Ca3Ge in Pnma, #62 by DFT (r2SCAN) → D_calc 2.50 g/cm^3, energy relative to competing phases 70 meV/atom, cohesive energy 3.00 eV/atom, DOS at E_F 0.18 per eV per atom
As2EuOs2 in I4/mmm, #139 by DFT (r2SCAN) → incompressibility 80 GPa
Cl6K2Th in I4/m, #87 by hybrid DFT (HSE06) → calculated band-gap energy 6.6 eV
ScTiO3 in R-3 by DFT (r2SCAN) (remark: the magnetic order is undecided) → largest local moment 0.61 μ_B, magnetization 0.21 T, min(E_non-FM) − E_FM 1 meV per magnetic atom
MnNiO2 in Fd-3m, #227 by r2SCAN+U → largest altermagnetic splitting between spin-up and spin-down bands 0.23 eV, mean altermagnetic spin-splitting energy ⟨ΔE⟩ 0.026 eV, energy gain of the most stable altermagnetic configuration over the lowest non-altermagnetic one 22.0 meV per magnetic atom
Cu2Ni3S6Sn in P1, #1 by DFT (r2SCAN) → D_calc 4.65 g/cm^3, energy relative to competing phases 47 meV/atom, cohesive energy 3.98 eV/atom
O6Os2Ra in P-1, #2 by hybrid DFT (HSE06) → calculated band-gap energy 1.6 eV
FeNiSi in P-62m, #189 by DFT (r2SCAN) → formation enthalpy -0.4 eV/atom
Zr4IrTe3 in P-6m2 by DFT (r2SCAN) → net spin moment 0.0 μ_B/atom
Li3Nb3Se2S4 in P-62m by HSEsol → calculated band-gap energy 0.8 eV
Mn2Sb2O5 in C2 by r2SCAN+U → volume 18 A^3/atom
Fe2CoIr in P4/mmm by r2SCAN+rVV10 → volume 13 A^3/atom